Computed values

formula; case; method; remark; result
NH₂/NH-terminated amorphous Si₃N₄ (4.3 NH₂/nm², 4.3 NH/nm²); reaction NH2* + BuCCH → C6H9* + NH3 (BuCCH = 1-hexyne), 1.16 nm² supercell, gas pressure 10 Pa; transition-state theory on optB88-vdW//r²SCAN+rVV10; "r2SCAN+rVV10 missed its lab check on sticking probabilities; its edge-sharing tetrahedra may be unusually reactive; one patch of a glass that a learned potential made; the slab has a lower form; with estimated vibrations"; "log10 of the net rate per site in s⁻¹ at 150 °C, ignoring competing reactions -14.3; log10 of the net rate per site in s⁻¹ at 250 °C, ignoring competing reactions -11.8; log10 of the net rate per site in s⁻¹ at 350 °C, ignoring competing reactions -10.0; log10 of the net rate per site in s⁻¹ at 450 °C, ignoring competing reactions -8.7"
clean Ru(0001); "reaction [CHO2]* + Hf(NMe2)4 → NMe2* + [CHO2]Hf(NMe2)3* (Hf(NMe2)4 = tetrakis(dimethylamido)hafnium) at a full inhibitor layer of HCOOH (bound by HCOOH → CHO2* + ½ H2; 7.6 per nm²), less one molecule per cell,, 1.57 nm² supercell, gas pressure 10 Pa"; transition-state theory on rev-vdW-DF2//r²SCAN+rVV10; "not checked against measurements; from a constrained structure, not a true saddle; the product can fall back, so it assumes a further step that takes 1 s; with estimated vibrations"; "log10 of the net rate per site in s⁻¹ at 150 °C, ignoring competing reactions -16.2; log10 of the net rate per site in s⁻¹ at 250 °C, ignoring competing reactions -14.4; log10 of the net rate per site in s⁻¹ at 350 °C, ignoring competing reactions -13.9"
amorphous SiO₂ surface with an OH density of 4.1 nm⁻²; "reaction Ru(C6H6)(chd) → Ru(C6H6)* + chd (Ru(C6H6)(chd) = (benzene)(1,3-cyclohexadiene)ruthenium) at a full inhibitor layer of (dimethylamino)trimethylsilane (bound by SiMe3(NMe2) + H* → SiC3H9* + C2H7N; 2.8 per nm²), less one molecule per cell,, 1.45 nm² supercell, gas pressure 10 Pa"; transition-state theory on ωB97M-V//r²SCAN+rVV10; "not checked against measurements; no saddle was found; one patch of a glass that a learned potential made; the products lie above the transition state; the slab has a lower form; with estimated vibrations"; "log10 of the net rate per site in s⁻¹ at 150 °C, ignoring competing reactions -30.2; log10 of the net rate per site in s⁻¹ at 250 °C, ignoring competing reactions -23.7; log10 of the net rate per site in s⁻¹ at 350 °C, ignoring competing reactions -19.3"
F/TiN(111) (1 ML, adsorbed at the next-layer N sites); reaction F* + SiMe3(NMe2) → NMe2* + SiMe3F (SiMe3(NMe2) = (dimethylamino)trimethylsilane), 0.93 nm² supercell, gas pressure 10 Pa; transition-state theory on optB88-vdW//r²SCAN+rVV10; "r2SCAN+rVV10 missed its lab check on sticking probabilities; a higher saddle may lie on the way; a structure isn't fully relaxed"; "log10 of the net rate per site in s⁻¹ at 150 °C, ignoring competing reactions -33.6; log10 of the net rate per site in s⁻¹ at 250 °C, ignoring competing reactions -27.9; log10 of the net rate per site in s⁻¹ at 350 °C, ignoring competing reactions -24.0; log10 of the net rate per site in s⁻¹ at 450 °C, ignoring competing reactions -21.2"
amorphous Al₂O₃ surface with an OH density of 7.2 nm⁻²; "reaction [C2F3O2]* + Mo(CO)6 → [C2F3O2]Mo(CO)5* + CO at a full inhibitor layer of CF3COOH (bound by CF3COOH + OH* → C2O2F3* + H2O; 3.6 per nm²), less one molecule per cell,, 1.11 nm² supercell, gas pressure 10 Pa"; transition-state theory on HSE06-D3(BJ)//r²SCAN+rVV10; "not checked against measurements; one patch of a glass that a learned potential made; the slab has a lower form; with estimated vibrations"; "log10 of the net rate per site in s⁻¹ at 150 °C, ignoring competing reactions -7.3; log10 of the net rate per site in s⁻¹ at 250 °C, ignoring competing reactions -5.9; log10 of the net rate per site in s⁻¹ at 350 °C, ignoring competing reactions -4.9"
amorphous TiO₂ surface with an OH density of 4.1 nm⁻²; "reaction O-H* + Ru(EtCp)2 → O-Ru(EtCp)* + EtCpH (Ru(EtCp)2 = bis(ethylcyclopentadienyl)ruthenium) at a full inhibitor layer of bis(dimethylamino)dimethylsilane (bound by SiMe2(NMe2)2 + H* → SiC4H12N* + C2H7N; 2.0 per nm²), less one molecule per cell,, 1.46 nm² supercell, gas pressure 10 Pa"; transition-state theory on HSE06-D3(BJ)//r²SCAN+rVV10; "not checked against measurements; from a constrained structure, not a true saddle; one patch of a glass that a learned potential made; with estimated vibrations"; "log10 of the net rate per site in s⁻¹ at 150 °C, ignoring competing reactions -15.0; log10 of the net rate per site in s⁻¹ at 250 °C, ignoring competing reactions -11.5; log10 of the net rate per site in s⁻¹ at 350 °C, ignoring competing reactions -9.1"
clean W(110); "reaction Hthd → thd* + H* (by O-H scission; Hthd = 2,2,6,6-tetramethyl-3,5-heptanedione (enol)), 1.48 nm² supercell, gas pressure 10 Pa"; transition-state theory on rev-vdW-DF2//r²SCAN+rVV10; "this method missed its lab check on sticking probabilities; with estimated vibrations"; "log10 of the net rate per site in s⁻¹ at 150 °C, ignoring competing reactions 3.4; log10 of the net rate per site in s⁻¹ at 250 °C, ignoring competing reactions 4.2; log10 of the net rate per site in s⁻¹ at 350 °C, ignoring competing reactions 4.2; log10 of the net rate per site in s⁻¹ at 450 °C, ignoring competing reactions 4.2"
hydroxylated monoclinic ZrO2(-111), with 4.5 bridging OH per nm²; "reaction MoCl5 → MoCl4* + Cl* at a full inhibitor layer of (dimethylamino)trimethylsilane (bound by SiMe3(NMe2) + H* → SiC3H9* + C2H7N; 3.0 per nm²), 1.33 nm² cell, gas at 10 Pa"; transition-state theory on optB88-vdW//r²SCAN+rVV10; "not checked against measurements; from a constrained structure, not a true saddle; in the adsorbed product the ligand only bridges to the surface; the product can fall back, so it assumes a further step that takes 1 s; the top may be a constrained point on the way into the layer; with estimated vibrations"; "log10 of the net rate per site in s⁻¹ at 250 °C, ignoring competing reactions -14.5; log10 of the net rate per site in s⁻¹ at 400 °C, ignoring competing reactions -14.4; log10 of the net rate per site in s⁻¹ at 550 °C, ignoring competing reactions -14.3"
bare Cu(111); "reaction RuCp2 → C10H9Ru* + H* (by C-H scission; RuCp2 = bis(cyclopentadienyl)ruthenium) at a full inhibitor layer of aniline (bound by aniline → C6H6N* + ½ H2; 5.4 per nm²), 1.48 nm² cell, gas at 10 Pa"; transition-state theory on optB88-vdW//r²SCAN+rVV10; "not checked against measurements; a surface atom is drawn up, over an unknown barrier; from a constrained structure, not a true saddle; the final products' energy is unknown; with estimated vibrations"; "log10 of the net rate per site in s⁻¹ at 150 °C, ignoring competing reactions -29.9; log10 of the net rate per site in s⁻¹ at 250 °C, ignoring competing reactions -24.2; log10 of the net rate per site in s⁻¹ at 350 °C, ignoring competing reactions -20.2"
wurtzite CoO(0001) with 5.7 bridging OH per nm² (a model of cobalt's native oxide); "reaction [C6H5N]H* + Ru(EtCp)2 → [C6H5N]Ru(EtCp)* + EtCpH (Ru(EtCp)2 = bis(ethylcyclopentadienyl)ruthenium) at a full inhibitor layer of aniline (bound by aniline + OH* → C6H6N* + H2O; 3.6 per nm²), 1.40 nm² cell, gas at 10 Pa"; transition-state theory on r²SCAN+rVV10; "not checked against measurements; from a constrained structure, not a true saddle; the final products' energy is unknown; with estimated vibrations"; "log10 of the net rate per site in s⁻¹ at 150 °C, ignoring competing reactions -57.8; log10 of the net rate per site in s⁻¹ at 250 °C, ignoring competing reactions -47.0; log10 of the net rate per site in s⁻¹ at 350 °C, ignoring competing reactions -39.6"
amorphous HfO2 with 6.7 OH per nm²; "reaction O-H* + HfCp2Cl2 → O-Hf(C5H5)Cl2* + CpH (HfCp2Cl2 = dichlorobis(cyclopentadienyl)hafnium) at a full inhibitor layer of bis(dimethylamino)dimethylsilane (bound by SiMe2(NMe2)2 + H* → SiC4H12N* + C2H7N; 1.7 per nm²), 1.19 nm² cell, gas at 10 Pa"; transition-state theory on r²SCAN+rVV10; "not checked against measurements; from a constrained structure, not a true saddle; includes a rearrangement of the surface; one patch of a glass that a learned potential made; with estimated vibrations"; "log10 of the net rate per site in s⁻¹ at 150 °C, ignoring competing reactions -24.6; log10 of the net rate per site in s⁻¹ at 250 °C, ignoring competing reactions -20.4; log10 of the net rate per site in s⁻¹ at 350 °C, ignoring competing reactions -17.4"
amorphous MoO₃ with 4.1 OH/nm² (model of the native oxide on Mo); "reaction O-H* + MoCl5 → O-MoCl4* + HCl at a full inhibitor layer of aniline (bound by aniline + OH* → C6H6N* + H2O; 2.7 per nm²), less one molecule per cell,, 1.46 nm² supercell, gas pressure 10 Pa"; transition-state theory on HSE06-D3(BJ)//r²SCAN+rVV10; "not checked against measurements; from a constrained structure, not a true saddle; one patch of a glass that a learned potential made; the constraint may raise the top; the separated products may be too high; with estimated vibrations"; "log10 of the net rate per site in s⁻¹ at 250 °C, ignoring competing reactions 4.0; log10 of the net rate per site in s⁻¹ at 400 °C, ignoring competing reactions 4.1; log10 of the net rate per site in s⁻¹ at 550 °C, ignoring competing reactions 4.0"
amorphous Ta₂O₅ surface with an OH density of 4.7 nm⁻²; "reaction C4H12NOSi* + H2 → C4H13NOSi + H* at a full inhibitor layer of bis(dimethylamino)dimethylsilane (bound by SiMe2(NMe2)2 + H* → SiC4H12N* + C2H7N; 3.1 per nm²), 1.27 nm² supercell, gas pressure 10 Pa"; transition-state theory on rev-vdW-DF2//r²SCAN+rVV10; "r2SCAN+rVV10 missed its lab check on layers' densities and losses; an unconfirmed saddle; one patch of a glass that a learned potential made; the loss may only thin the layer; the slab has a lower form; with estimated vibrations"; "log10 of the net rate per site in s⁻¹ at 150 °C, ignoring competing reactions -16.5; log10 of the net rate per site in s⁻¹ at 250 °C, ignoring competing reactions -12.6; log10 of the net rate per site in s⁻¹ at 350 °C, ignoring competing reactions -9.9; log10 of the net rate per site in s⁻¹ at 450 °C, ignoring competing reactions -7.9"
bare Mo(110); reaction imidazole → C3H3N2* + H* (by C-H scission), 1.12 nm² cell, gas at 10 Pa; transition-state theory on rev-vdW-DF2//r²SCAN+rVV10; "this method missed its lab check on sticking probabilities; an upper limit; no saddle was found"; "log10 of the net rate per site in s⁻¹ at 150 °C, ignoring competing reactions 4.5; log10 of the net rate per site in s⁻¹ at 250 °C, ignoring competing reactions 4.4; log10 of the net rate per site in s⁻¹ at 350 °C, ignoring competing reactions 4.4; log10 of the net rate per site in s⁻¹ at 450 °C, ignoring competing reactions 4.4"
AlN(0001) with 3/4 ML NH₂ and 1/4 ML NH₃ on the top-layer Al atoms; reaction NH2* + EtOH → OEt* + NH3 (EtOH = ethanol), 1.00 nm² supercell, gas pressure 10 Pa; transition-state theory on optB88-vdW//r²SCAN+rVV10; "r2SCAN+rVV10 missed its lab check on sticking probabilities; an unconfirmed saddle; the polar slab has an unscreened field; with estimated vibrations"; "log10 of the net rate per site in s⁻¹ at 150 °C, ignoring competing reactions -32.0; log10 of the net rate per site in s⁻¹ at 250 °C, ignoring competing reactions -26.1; log10 of the net rate per site in s⁻¹ at 350 °C, ignoring competing reactions -22.1; log10 of the net rate per site in s⁻¹ at 450 °C, ignoring competing reactions -19.2"
Cl-covered Si₀.₅Ge₀.₅(100)-(2×1) in which both atoms of every dimer carry one Cl each; reaction Ge2H6 → GeH2(GeH3)* + H*, 1.22 nm² supercell, gas pressure 10 Pa; transition-state theory on HSE06-D3(BJ)//r²SCAN+rVV10; "r2SCAN+rVV10 missed its lab check on sticking probabilities; a lower, reacted state exists; one random arrangement of the alloy; the product can fall back, so it assumes a further step that takes 1 s; with estimated vibrations"; "log10 of the net rate per site in s⁻¹ at 150 °C, ignoring competing reactions -16.0; log10 of the net rate per site in s⁻¹ at 250 °C, ignoring competing reactions -13.5; log10 of the net rate per site in s⁻¹ at 350 °C, ignoring competing reactions -13.3; log10 of the net rate per site in s⁻¹ at 450 °C, ignoring competing reactions -13.2"